Simulation summary

| Compound | experiment | Functional | Cohesive energy [eV per atom] |
|---|---|---|---|
| B1 CrN | cohesive energy 5.14 eV per atom (NaCl type) | r²SCAN+rVV10 | 5.20 |
| helvite (Mn4Be3Si3O12S) | - | r²SCAN+rVV10 | 5.99 |